ωB97M-V//r2SCAN+rVV10 gives the reaction O-H* + Ti(OEt)4 → O-Ti(OEt)3* + EtOH (first ligand exchange) on OH-terminated anatase TiO2(001) with 4.7 terminal OH groups per nm² (1.28 nm² cell) (remark: not checked against measurements; the path is probably at a poor site) a reaction energy from separated reactants to adsorbed products, before desorption of -1.58 eV. r2SCAN+rVV10 predicts that cation-codoped polar orthorhombic HfO2 containing Mg (3.12% of cation sites) and Ta (6.25% of cation sites) (stress-free, one quasi-random Hf29Ta2MgO64 cell, uniform polarization reversal with oxygen crossing the cation planes, through Pbcm) has a volume per cation site (TS) of 32.11 Å^3 and a calculated band gap (at the transition state) of 4.24 eV. HISS gives a Ge dangling bond (backed by two Ge and one Si) near the interface of SiO2 on relaxed Si0.25Ge0.75(001) (0.5 Å into the Si0.25Ge0.75 from interface 2, total charge 0, reaction: Ge• + HCl → Ge-Cl + H) (remark: one path at one site in one model; not checked against measurements) a reaction energy of 1.14 eV. r2SCAN molecular dynamics gives the recoil ejection of GaCl from the surface of initially adsorbate-free GaAs(110) slab with Cl added at an areal density of 1.5 nm⁻² (kick along the outward normal to the group GaCl as a whole, which has 3 Ga-As bonds to the surface and whose Ga lies 1.79 Å below the highest atom, 1.35 nm² cell at 0 K, one trajectory after a recoil of 5.022 eV) a force on the GaCl group directed back towards the surface at 17.08 fs of 1.77 eV/Å, a force on the GaCl group directed back towards the surface at 36.2 fs of 2.22 eV/Å, a force on the GaCl group directed back towards the surface at 57.67 fs of 2.19 eV/Å, a force on the GaCl group directed back towards the surface at 87.1 fs of 1.73 eV/Å, a force on the GaCl group directed back towards the surface at 122.82 fs of 1.31 eV/Å and a force on the GaCl group directed back towards the surface at 185.34 fs of 0.44 eV/Å. binary-encounter-Bethe (BEB) theory on G0W0 levels//ωB97X-D3(BJ) predicts that gaseous SiMe3(NH2) (name: aminotrimethylsilane) (remark: not checked against measurements) has a total cross section for ionization by electron impact at 70 eV of 16.0 Å², a total cross section for ionization by electron impact at 100 eV of 15.4 Å², a total cross section for ionization by electron impact at 200 eV of 12.0 Å², a total cross section for ionization by electron impact at 500 eV of 6.89 Å² and a total cross section for ionization by electron impact at 1000 eV of 4.14 Å². PBEsol ΔSCF on r2SCAN+rVV10 geometries gives a surface Hf atom (bonded to 6 O, and to Cl of the adsorbate; 1.1 Å below the adsorbate-free surface's top heavy atom) beside the adsorbed product of the step O-H* + AlMe2Cl → O-AlMeCl* + CH4 on hydroxylated m-HfO2(001) slab with 7.6 bridge-bonded OH per nm² of surface (coverage 0.95 per nm²) (remark: its lab check passed, but had no case like this; its calibration, in a metal, may not carry over; the product may have lower forms; less sure for a transition metal in a compound) a binding energy Eb of the hafnium 4f7/2 level with respect to the vacuum level of the surface without adsorbates (calibrated to one measured line) of 21.04 eV. DD-PBE0 on HSE06 geometries predicts that Ge on Al's site next to Zn on Al's site in alpha-Al2O3 (space group R-3c) (charge -1, spin 1/2, about C3 symmetry, nucleus: Al with 6 O at 1.83 to 2.00 Å, 3.46 Å from the atom with the most spin, mean of 3 alike) (remark: this charge is never the stable one; the isotropic part lacks core polarization) has an isotropic hyperfine parameter a for ²⁷Al of 6.41 MHz and a ²⁷Al anisotropic hyperfine constant b (A∥ = a + 2b) of 0.59 MHz. DFT-r2SCAN gives nitrogen-doped polar orthorhombic Hf0.5Zr0.5O2 (space group Pca2_1), N on 3.12% of anion sites, compensating V_O on 1.56% of O sites ((001) film at 0% biaxial strain, one quasi-random Hf16Zr16O61N2 cell, lowest unconstrained path found for polarization reversal in 32 formula units) (remark: not checked against measurements; the path passes a structure below both polar states) a switching barrier Eb of 41.9 meV per formula unit. binary-encounter-Bethe (BEB) theory on G0W0 levels//ωB97X-D3(BJ) predicts that gaseous HfF4(NHMe2) (name: (dimethylamine)tetrafluorohafnium) (remark: not checked against measurements) has a total cross section for ionization by electron impact at 100 eV of 16.2 Å², a total cross section for ionization by electron impact at 200 eV of 14.2 Å², a total cross section for ionization by electron impact at 500 eV of 8.99 Å² and a total cross section for ionization by electron impact at 1000 eV of 5.62 Å². r2SCAN+rVV10 gives polar orthorhombic (Pca21) ZrO2 with uncompensated vacancies on 3.12% of the O sites ((001) film at 0% biaxial strain, Zr32O62 cell, uniform polarization reversal through the tetragonal structure) (remark: this method missed its lab check; real films switch at far lower fields) an intrinsic coercive field from the maximum slope of the switching path, forward of 11.0 MV/cm and a backward intrinsic coercive field (maximum-slope estimate from the switching path) of 11.1 MV/cm. B3LYP-D4/C-PCM with no outer waters predicts that Mn(C4H5O6)(H2O)4⁺ (aq) (octahedral, sextet, ligand bound by 1 alcohol OH and 1 carboxyl O, protonated at alcohol O, carboxyl O and coordinated alcohol O; ligand, in any protonation state: L-tartrate) has a manganese–carboxyl oxygen bond length of 2.125 angstrom, a Mn–OH bond length to the ligand's alcohol group of 2.271 angstrom, a distance from Mn to the nearest coordinated water oxygen of 2.198 angstrom and a d_max(Mn–OH2) of 2.225 angstrom. DFT-r2SCAN predicts that an O atom (bonded to 2 In and 2 Zn; 3.35 Å from the defect) at an O vacancy (charge 0; the missing O was bonded to 4 In; nearest metals In at 2.0 Å, In at 2.0 Å, In at 2.5 Å, In at 2.6 Å and In at 3.3 Å) in amorphous InZnO_x (In/Zn = 2/1) (remark: not checked against measurements; a learned potential made the glass; it may ionize in a larger cell; includes a lasting rearrangement of the glass; with the core hole its sign may differ) has a ΔEB(O 1s, initial state) with respect to the pristine-film O average of -0.06 eV and an initial-state O 1s core-level shift (CLS) from the same atom's binding energy in the pristine structure of 0.30 eV. DD-PBE0 on r2SCAN+rVV10 geometries gives Y-substituted rutile TiO2 with interstitial lithium (16-f.u. supercell, 1 Y_Ti, 1 Li_i) (lowest arrangement found, stress-free, space group P1) (remark: not checked against measurements; the rutile cell can't hold a distortion that may lower it) a calculated band gap of 3.28 eV. DD-PBE0 on HSE06 geometries gives a complex of Ga replacing Hf and W replacing Hf (Ga_Hf–W_Hf) in HfZrO4 (hafnium zirconium oxide) (space group Pc, monoclinic) (polar orthorhombic phase, Hf and Zr in alternate (001) planes, charge -2, spin 3/2, about C1 symmetry, nucleus: Ga with 6 O at 1.93 to 2.19 Å, part of the defect, 3.52 Å from the atom with the most spin) (remark: the isotropic part lacks core polarization) a gallium-69 contact hyperfine constant of 32.6 MHz and a dipolar hyperfine coupling T(⁶⁹Ga) (A∥ = A_iso + 2T) of 0.65 MHz. r2SCAN+rVV10 gives Al_4/CoSi2(111) (bare, Si-Co-Si-terminated) (lowest form found, unreacted with the surface) (remark: this method missed its lab check; the flat form isn't level) an energy per atom to break the cluster up completely into isolated adatoms on the surface of -0.47 eV, an energy to remove one atom from the cluster as an isolated adatom of -0.07 eV, a formation energy per metal atom (reference: bulk metal) of -0.56 eV, an Eb = (E_slab + n E_atom − E_cluster/slab)/n of 4.30 eV and a fragmentation energy, N → 2 + 2 atoms, both fragments adsorbed of 1.13 eV. RPBE + harmonic transition-state theory on rescaled r2SCAN geometries and vibrations gives F interstitial migration in Nb (space group Im-3m, cubic) (remark: not checked against measurements) a log10 diffusivity (m²/s, T = 100 °C) of -13.4, a log10 diffusivity (m²/s, T = 400 °C) of -10.6, a log10 diffusivity (m²/s, T = 800 °C) of -9.4, an apparent activation energy of the diffusion coefficient at 400 °C of 0.46 eV and a log₁₀[D₀/(m² s⁻¹)] at 400 °C of -7.2.